second transition state for Ga–O bond cleavage in GaF2(H2O)-OGa(OH)2(H2O) (Ga2O3 cluster model) by HCl in aqueous solution, 3 further explicit waters, etchant at 1 mol/L, its parts already together, a path on which the metal first binds the new group; at this point: Ga-O breaks / ωB97M-V/SMD//B3LYP-D4 / Wiberg bond index of the Ga–O bond to the leaving group: 0.11
intermediate for Ga-O bond breaking in aqueous HCl etching of Ga2O3 (cluster model GaCl2(H2O)-OGa(OH)2(H2O)), 3 further explicit waters, etchant at 1 mol/L, its parts already together, a path on which the metal first binds the new group; at this point: with the bond whole and a new group other than water on the metal / ωB97M-V/SMD//B3LYP-D4 / Wiberg bond index of the Ga–O bond to the leaving group: 0.51 / central Ga atomic charge (IAO): 0.91 e / leaving-oxygen IAO charge: -0.83 e